diffusion of the Ge interstitial or interstitialcy along the Σ13 (510)[001] symmetric tilt grain boundary in diamond-cubic Si (charge 0) was studied in DD-PBE0 (remark: not checked against measurements), where its defect segregation energy E$_{seg}$, referenced to the same defect in bulk silicon (negative if bound) equals -1.70 eV.